DFT results

When the reaction 1/2 F2(g) → F(surface) on TiN(111), with a full layer of O in the places of the next N, after adsorbing 12.9 F per nm² (0.93 nm² cell) is calculated with rev-vdW-DF2//r2SCAN+rVV10 (remark: not checked against measurements; a rebuilt layer, which a real surface needn't reach), the avg. reaction energy, zero to current coverage is -3.39 eV and the mean energy change of the reaction on going from 9.7 nm⁻² to this coverage is -3.15 eV.
When the reaction HF(g) → HF(surface, split or whole) on rearranged bare monoclinic HfO2(001) after adsorption of 2.8 HF/nm² (1.05 nm² cell) is calculated with r2SCAN+rVV10 (remark: not checked against measurements; a rebuilt layer, which a real surface needn't reach), the avg. reaction energy, zero to current coverage is -2.56 eV and the mean energy change of the reaction on going from 0.9 nm⁻² to this coverage is -2.40 eV.
When the reaction 1/2 F2(g) → F(surface) on F-adsorbed Mo(110) (θ = 21.5 F/nm², initially adsorbate-free surface) (0.84 nm² cell) is calculated with rev-vdW-DF2//r2SCAN+rVV10 (remark: r2SCAN+rVV10 missed its lab check; a rebuilt layer, which a real surface needn't reach), the avg. reaction energy, zero to current coverage is -3.58 eV and the mean energy change of the reaction on going from 14.3 nm⁻² to this coverage is -2.83 eV.
We ran r2SCAN+rVV10 on the reaction HF(g) → F(surface) + 1/2 H2(g) on F-adsorbed Ru(0001) (θ = 1.3 F/nm², initially adsorbate-free surface) (0.76 nm² cell) (remark: this method missed its lab check) and found that its avg. reaction energy, zero to current coverage is -0.54 eV.
We ran r2SCAN+rVV10 on the reaction HCl(g) → HCl(surface, split or whole) on dimer-reconstructed Si(100)-(2×1) surface, each dimer atom capped by one H, after uptake of 1.7 HCl nm⁻² (1.18 nm² cell) (remark: this method missed its lab check on metals; a rebuilt layer, which a real surface needn't reach) and found that its avg. reaction energy, zero to current coverage is -1.07 eV and its mean energy change of the reaction on going from 0.8 nm⁻² to this coverage is -1.08 eV.
When the reaction O(surface) + 1/2 S2(g) → S(surface) + 1/2 O2(g) on clean amorphous InGaZnO4 surface after O-to-S exchange at 12.0 sites per nm² (1.16 nm² cell) is calculated with rev-vdW-DF2//r2SCAN+rVV10 (remark: not checked against measurements; a rebuilt layer, which a real surface needn't reach; one patch of a glass that a learned potential made; the slab may be too thin), the avg. reaction energy, zero to current coverage is 0.83 eV.
We ran r2SCAN+rVV10 on the reaction HF(g) → HF(surface, split or whole) on pristine AlN(10-10) after adsorption of 1.1 HF/nm² (0.93 nm² cell) (remark: not checked against measurements) and found that its avg. reaction energy, zero to current coverage is -3.68 eV.
We ran rev-vdW-DF2//r2SCAN+rVV10 on the reaction H2O(g) → O(surface) + H2(g) on O/diamond(100), coverage 23.7 O nm⁻², adsorbed on the clean 2×1 reconstruction with symmetric dimers (1.01 nm² cell) (remark: r2SCAN+rVV10 missed its lab check on metals; a rebuilt layer, which a real surface needn't reach; r2SCAN+rVV10's magnetism here may be an artefact) and found that its avg. reaction energy, zero to current coverage is -0.06 eV.
When the reaction HF(g) → HF(surface, split or whole) on rearranged form of amorphous SiO2 with free OH, after adsorbing 4.1 HF per nm² (1.45 nm² cell) is calculated with RPBE//r2SCAN+rVV10 (remark: not checked against measurements; a rebuilt layer, which a real surface needn't reach; its edge-sharing tetrahedra may be unusually reactive; one patch of a glass that a learned potential made), the avg. reaction energy, zero to current coverage is -1.13 eV and the mean energy change of the reaction on going from 2.8 nm⁻² to this coverage is -0.62 eV.
We ran RPBE//r2SCAN+rVV10 on the reaction H(surface) + HI(g) → I(surface) + H2(g) on (100)-(2×1) Si0.5Ge0.5 with a single H on each dimer atom, after trading 4.9 H per nm² for I (1.23 nm² cell) (remark: r2SCAN+rVV10 missed its lab check on metals; one random arrangement of the alloy) and found that its avg. reaction energy, zero to current coverage is -0.61 eV and its mean energy change of the reaction on going from 3.3 nm⁻² to this coverage is -0.36 eV.
We ran HSE06//r2SCAN+rVV10 on the reaction HCl(g) → HCl(surface, split or whole) on otherwise clean (10-10) surface of β-Si3N4 at an adsorbed HCl coverage of 0.8 nm⁻² (1.32 nm² cell) (remark: not checked against measurements; a rebuilt layer, which a real surface needn't reach) and found that its avg. reaction energy, zero to current coverage is -4.11 eV.
When the reaction 1/2 H2(g) → H(surface) on initially bare Al(110), after adsorbing 8.9 H per nm² (0.90 nm² cell) is calculated with r2SCAN+rVV10 (remark: this method missed its lab check; a rebuilt layer, which a real surface needn't reach), the avg. reaction energy, zero to current coverage is -0.03 eV and the mean energy change of the reaction on going from 6.7 nm⁻² to this coverage is -0.01 eV.
We ran RPBE//r2SCAN+rVV10 on the reaction 1/2 F2(g) → F(surface) on initially bare InP(110), after adsorbing 2.7 F per nm² (1.47 nm² cell) (remark: r2SCAN+rVV10 missed its lab check on metals; a rebuilt layer, which a real surface needn't reach) and found that its avg. reaction energy, zero to current coverage is -3.13 eV and its mean energy change of the reaction on going from 1.4 nm⁻² to this coverage is -3.46 eV.
We ran RPBE//r2SCAN+rVV10 on the reaction OH(surface) + 1/2 Br2(g) → Br(surface) + 1/2 O2(g) + 1/2 H2(g) on rearranged form of hydroxylated hexagonal La2O3(0001), with OH, after replacing 7.5 OH per nm² by Br (1.20 nm² cell) (remark: not checked against measurements; a rebuilt layer, which a real surface needn't reach) and found that its avg. reaction energy, zero to current coverage is 0.93 eV.
We ran RPBE//r2SCAN+rVV10 on the reaction HF(g) → F(surface) + 1/2 H2(g) on initially bare CoSi2(111), ending in a Si-Co-Si trilayer, after adsorbing 12.8 F per nm² (1.10 nm² cell) (remark: not checked against measurements; a rebuilt layer, which a real surface needn't reach) and found that its avg. reaction energy, zero to current coverage is -1.03 eV.
We ran HSE06//r2SCAN+rVV10 on the reaction HBr(g) → HBr(surface, split or whole) on reconstructed clean β-Ga2O3(010) surface after adsorption of 7.3 HBr molecules per nm² (1.37 nm² cell) (remark: not checked against measurements; a rebuilt layer, which a real surface needn't reach) and found that its avg. reaction energy, zero to current coverage is -1.71 eV and its mean energy change of the reaction on going from 5.1 nm⁻² to this coverage is -1.12 eV.
When the reaction H2O(g) → O(surface) + H2(g) on O-adsorbed Cu(100) (θ = 7.9 O/nm², initially adsorbate-free surface) (1.01 nm² cell) is calculated with rev-vdW-DF2//r2SCAN+rVV10 (remark: r2SCAN+rVV10 missed its lab check), the avg. reaction energy, zero to current coverage is 0.61 eV.
We ran rev-vdW-DF2//r2SCAN+rVV10 on the reaction 1/2 H2(g) → H(surface) on H-adsorbed Ir(111) (θ = 1.3 H/nm², initially adsorbate-free surface) (0.76 nm² cell) (remark: r2SCAN+rVV10 missed its lab check) and found that its avg. reaction energy, zero to current coverage is -0.50 eV.
When the reaction Cl(g) → Cl(surface) on rearranged form of bare C54-TiSi2(001), after adsorbing 3.8 Cl per nm² (1.57 nm² cell) is calculated with RPBE//r2SCAN+rVV10 (remark: not checked against measurements; a rebuilt layer, which a real surface needn't reach), the avg. reaction energy, zero to current coverage is -3.62 eV.
We ran r2SCAN+rVV10 on the reaction 1/2 I2(g) → I(surface) on clean RuAl(110) surface after uptake of 8.0 I atoms/nm² (1.00 nm² cell) (remark: this method missed its lab check; r2SCAN+rVV10's magnetism here may be an artefact) and found that its avg. reaction energy, zero to current coverage is -1.87 eV and its mean energy change of the reaction on going from 4.0 nm⁻² to this coverage is -1.37 eV.
When the reaction OH(surface) + HCl(g) → Cl(surface) + H2O(g) on hydroxylated rutile SnO2(110), with 4.7 terminal OH and 4.7 bridging OH per nm², after replacing 7.0 OH per nm² by Cl (1.29 nm² cell) is calculated with RPBE//r2SCAN+rVV10 (remark: not checked against measurements; sensitive to the slab's thickness), the avg. reaction energy, zero to current coverage is -0.03 eV and the mean energy change of the reaction on going from 4.7 nm⁻² to this coverage is 0.29 eV.
We ran HSE06//r2SCAN+rVV10 on the reaction OH(surface) + HCl(g) → Cl(surface) + H2O(g) on hydroxylated bixbyite Y2O3(111), with 3.1 bridging OH per nm², after replacing 1.0 OH per nm² by Cl (1.94 nm² cell) (remark: not checked against measurements) and found that its avg. reaction energy, zero to current coverage is -1.09 eV and its mean energy change of the reaction on going from 0.5 nm⁻² to this coverage is -1.07 eV.
We ran HSE06//r2SCAN+rVV10 on the reaction HF(g) → HF(surface, split or whole) on reconstruction of the F-bearing fluorinated (10-10) face of hexagonal wurtzite ZnO, after HF adsorption (1.5 molecules nm⁻²) (1.34 nm² cell) (remark: not checked against measurements; a rebuilt layer, which a real surface needn't reach) and found that its avg. reaction energy, zero to current coverage is -1.12 eV and its mean energy change of the reaction on going from 0.7 nm⁻² to this coverage is -1.13 eV.
When the reaction Br(g) → Br(surface) on Br-adsorbed Au(100) (θ = 11.9 Br/nm², initially adsorbate-free surface) (1.34 nm² cell) is calculated with rev-vdW-DF2//r2SCAN+rVV10 (remark: r2SCAN+rVV10 missed its lab check; a rebuilt layer, which a real surface needn't reach), the avg. reaction energy, zero to current coverage is -1.99 eV.
We ran RPBE//r2SCAN+rVV10 on the reaction 1/2 Cl2(g) → Cl(surface) on initially clean Ge(100)-p(2×2) with buckled dimers after adsorption of 1.6 Cl atoms per nm² (1.28 nm² cell) (remark: r2SCAN+rVV10 missed its lab check on metals) and found that its avg. reaction energy, zero to current coverage is -1.83 eV.
We ran HSE06//r2SCAN+rVV10 on the reaction HCl(g) → HCl(surface, split or whole) on pristine MgO(100) after adsorption of 8.5 HCl/nm² (1.41 nm² cell) (remark: not checked against measurements; a rebuilt layer, which a real surface needn't reach) and found that its avg. reaction energy, zero to current coverage is -1.13 eV and its mean energy change of the reaction on going from 5.7 nm⁻² to this coverage is -1.06 eV.
When the reaction OH(surface) + HCl(g) → Cl(surface) + H2O(g) on GaN(0001), with OH on three in four of the top Ga atoms and H2O on the rest, after replacing 1.0 OH per nm² by Cl (1.05 nm² cell) is calculated with RPBE//r2SCAN+rVV10 (remark: not checked against measurements; the polar slab has an unscreened field; the starting surface has a lower form), the avg. reaction energy, zero to current coverage is -0.48 eV.
We ran RPBE//r2SCAN+rVV10 on the reaction 1/2 Br2(g) → Br(surface) on Br-adsorbed Ag(100) (θ = 18.1 Br/nm², initially adsorbate-free surface) (1.33 nm² cell) (remark: r2SCAN+rVV10 missed its lab check; a rebuilt layer, which a real surface needn't reach) and found that its avg. reaction energy, zero to current coverage is -0.84 eV and its mean energy change of the reaction on going from 12.0 nm⁻² to this coverage is -0.85 eV.
When the reaction O(surface) + F2(g) → 2 F(surface) + 1/2 O2(g) on fluorinated ZrO2(-111) (monoclinic, rearranged, with F) following O → 2 F substitution at 3.0 sites/nm² (1.33 nm² cell) is calculated with RPBE//r2SCAN+rVV10 (remark: not checked against measurements; a rebuilt layer, which a real surface needn't reach), the avg. reaction energy, zero to current coverage is -3.99 eV.
We ran r2SCAN+rVV10 on the reaction O(surface) + Cl2(g) → 2 Cl(surface) + 1/2 O2(g) on initially clean bixbyite In2O3(111) with 5.1 O atoms per nm² each replaced by 2 Cl (1.78 nm² cell) (remark: not checked against measurements; a rebuilt layer, which a real surface needn't reach) and found that its avg. reaction energy, zero to current coverage is -1.39 eV.
We ran rev-vdW-DF2//r2SCAN+rVV10 on the reaction H(g) → H(surface) on H-adsorbed Pd(111) (θ = 5.1 H/nm², initially adsorbate-free surface) (0.79 nm² cell) (remark: r2SCAN+rVV10 missed its lab check; its electronic state is in doubt; r2SCAN+rVV10's magnetism here may be an artefact) and found that its avg. reaction energy, zero to current coverage is -2.97 eV.
When the reaction OH(surface) + 1/2 Br2(g) → Br(surface) + 1/2 O2(g) + 1/2 H2(g) on a-Al2O3 with surface OH (rearranged structure) after OH → Br exchange at 3.6 sites/nm² (1.11 nm² cell) is calculated with r2SCAN+rVV10 (remark: not checked against measurements; a rebuilt layer, which a real surface needn't reach; one patch of a glass that a learned potential made), the avg. reaction energy, zero to current coverage is 1.81 eV.